First-principles data

compound; symmetry; functional; result
SrSF; Cmce; r2SCAN shifted to the HSE06 gap; "index of refraction along a at a wavelength of 589 nm 1.81; refractive index along the b axis at 589 nm 2.05; refractive index n in the crystallographic c direction at λ = 589 nm 2.05"
RbAt; Fm-3m; r2SCAN shifted to the HSE06 gap with spin–orbit coupling; "n(0) 1.81; optical dielectric constant 3.28; real refractive index (589 nm) 1.88; V_d 14; E_onset (direct absorption, α = 1/μm) 3.13 eV; calculated onset–gap separation (E_onset − E_gap) 0.02 eV"
Cd2TeO5; C2/c; HSE06; "calculated direct band gap 2.25 eV; calculated band-gap energy (incl. SOC) 2.25 eV; calculated min. direct gap (incl. SOC) 2.25 eV"
LaAl2B28; P1; r2SCAN; "avg. Bader vol. (La) 17.3 Å³; avg. Bader vol. (Al) 5.5 Å³; avg. Bader vol. (B) 8.0 Å³"
Ba2C2At; C2/c; r2SCAN+rVV10; Fermi-level DOS including spin-orbit effects 0.54 per eV per atom
CsLiN2H4S2O6; P-1; r2SCAN; "band gap pressure coefficient 207 meV/GPa; calculated band gap volume deformation potential -3.39 eV; calculated rate of change of the minimum vertical gap with the natural logarithm of volume -4.82 eV; bulk modulus 16.4 GPa"
Sc2Co3Pt; R-3m; r2SCAN; "Co NQCC (absolute value) 40.5 MHz; maximum cobalt nuclear quadrupole resonance (NQR) frequency 8.30 MHz"
Y4Pd3Ag; Pmm2; r2SCAN; "real part of the relative permittivity at 633 nm -3.7; optical dielectric constant (imaginary part, 633 nm) 14"